{"formula": "tetragonal intermetallic TiMo3Co8", "sg": "P-4m2", "case": "+2% (001) biaxial strain", "xc": "DFT-PBEsol", "volume [Å³/atom]": 11.9}
{"formula": "alpha-Ge3N4", "xc": "PET-OMat-S (machine-learned potential)", "volume [Å³/atom]": 12.8}
{"formula": "hexagonal intermetallic Au2In", "sg": "P63/mmc", "case": "at p = 2.5 GPa", "xc": "CHGNet 0.3.0 (machine-learned potential)", "volume [Å³/atom]": 19.2}
{"formula": "tetragonal Sn3CdO4 (tin cadmium oxide)", "sg": "P4mm", "xc": "DFT (LDA)", "volume [Å³/atom]": 16.2}
{"formula": "orthorhombic intermetallic SnAl2", "sg": "Immm", "case": "+0.8% (010) biaxial strain", "xc": "PET-OMAD-S (machine-learned potential)", "volume [Å³/atom]": 20.1}
{"formula": "hexagonal Nb2CO", "sg": "P-6m2", "xc": "CHGNet 0.3.0 (machine-learned potential)", "volume [Å³/atom]": 12.0}
{"formula": "monoclinic CoNi3Ge2Si2", "sg": "Pm", "xc": "MS2", "volume [Å³/atom]": 12.3}
{"formula": "orthorhombic intermetallic Pb11Bi", "sg": "Pmm2", "xc": "DFT-PBEsol", "volume [Å³/atom]": 29.8}